Calculated properties

Calculations on Nb2RhIr5 (space group Pbam) with DFT (r2SCAN) yield a nearest-neighbour Ir–Ir distance of 2.74 Å, a nearest-neighbour Nb–Ir distance of 2.75 Å and a nearest-neighbour Rh–Ir distance of 2.75 Å.